DFT results

Sc7In3N2 (Cmmm) by DFT-r2SCAN → B0 97 GPa
monoclinic Hf2WO6(111) (C2/m) by r2SCAN+U+rVV10 → E_surf 1.4 J m-2